{"formula": "SrZnF₅", "sg": "C2/c", "case": "substitutional potassium on the strontium site, 1 in every 4 substituted", "xc": "DFT-PBEsol", "energy of substitution [eV]": 6.63}
{"formula": "UNi₄Zn", "sg": "F4̄3m", "xc": "rMS-RPBEl", "density of states N(E) averaged over approximately EF ± 0.4 eV [states/eV per atom]": 1.396}
{"formula": "(110) YScPt₂ surface", "sg": "Fm3̄m", "case": "film thickness 9.5 Å", "xc": "optB88-vdW", "density of states N(E) averaged over approximately EF ± 0.2 eV [states/eV per atom]": 0.628}
{"formula": "ordered W₀.₄Mo₀.₆S₁.₂Se₀.₈", "sg": "Cm", "case": "neutral tungsten-site vacancy (next to 3 S and 3 Se), periodic cell with 30 atoms", "xc": "HSE06+D3(BJ)", "remark": "doubtful", "total spin magnetic moment of the cell [μB]": 0.000}
{"formula": "RhNiCuZn", "sg": "F4̄3m", "xc": "DFT-r2SCAN", "cell length a [Å]": 5.803, "mass density [g/cm^3]": 9.874, "mean nearest-neighbour (NN) spacing [Å]": 2.513, "minimum interatomic distance [Å]": 2.513}
{"formula": "ZrNbMo", "sg": "Imma", "case": "substitutional tungsten on the molybdenum site, 8.33% W substitution", "xc": "DFT-r2SCAN", "cell length a [Å]": 5.365, "lattice constant b [Å]": 5.574, "cell parameter along the c axis [Å]": 7.697, "⟨d⟩ from the doped site to its 6 NNs [Å]": 2.722, "relative change in volume per atom [%]": 0.059}
{"formula": "V9Te8", "sg": "P1", "xc": "DFT-PBEsol", "V/N [Å³ per atom]": 19.9}
{"formula": "BaAgAl₃", "sg": "I4mm", "xc": "HISS", "density of states N(E) averaged over approximately EF ± 0.4 eV [states/eV per atom]": 0.367}
{"formula": "(100) Au₃SbBi₂ surface", "sg": "Cmcm", "case": "film thickness 6.8 Å", "xc": "DFT-r2SCAN", "remark": "doubtful", "density of states N(E) averaged over approximately EF ± 0.2 eV [states/eV per atom]": 0.414}
{"formula": "A15-type V₃Ge", "case": "substitutional lithium on the germanium site, 1 in every 8 substituted", "xc": "DFT-HSE06", "remark": "doubtful: it includes the strain energy of another functional's geometry", "energy of substitution [eV]": 4.18}
{"formula": "Ge11Si", "sg": "P1", "case": "neutral Ge vacancy (site 2 of 6), 36-atom cell", "xc": "DFT-r2SCAN", "remark": "doubtful: the moment doesn't fit the electron count, so bands are partly filled on this k-mesh", "total spin magnetic moment of the cell [μB]": 0.674, "maximum atom-resolved spin moment [μB]": 0.076}
{"formula": "PtPd3Al3Ge", "sg": "R3", "case": "In substituting for Pd, 1 in 12", "xc": "DFT-r2SCAN", "density of states N(E) averaged over approximately EF ± 0.4 eV [states/eV per atom]": 0.293}